Calculated properties

Q: What does TPSS give for Pb$_{2}$NbSnO$_{6}$ [I4/m] (remark: doubtful: it includes the strain energy of another functional's geometry)?
A: The formation energy from the elements is -1.70 eV per atom.

Task: estimate the r²SCAN+rVV10 result for Ga2AlP3 [P3m1] (remark: doubtful: it includes the strain energy of another functional's geometry).
Answer: formation energy from the elements -0.58 eV per atom

Task: estimate the r2SCAN result for SiGe [R3m].
Answer: formation energy from the elements 0.02 eV per atom

Task: estimate the PBE result for copper thiochromite (CuCr$_{2}$S$_{4}$) [Fd$\bar{3}$m] (I41/amd starting geometry).
Answer: formation energy from the elements -0.66 eV per atom